* LaCrSi2 (Cmcm), (170) surface: r2SCAN meta-GGA surface energy γ 1.33 J/m^2
* trigonal In2HfTe4 (P-3m1, #164): r2SCAN+rVV10 formation energy per atom -0.64 eV atom⁻¹
* hexagonal Pt4Sn5 (P63/mmc, #194): BEEF-vdW formation energy per atom -0.47 eV atom⁻¹
* monoclinic Na2Zr7N10 (C2/m, #12), (001)-oriented surface: r2SCAN meta-GGA ionization potential 4.31 eV